Computed values

## bismuth chloride (No. 176)
HSE06 results
calculated Eg^dir: 4.058 eV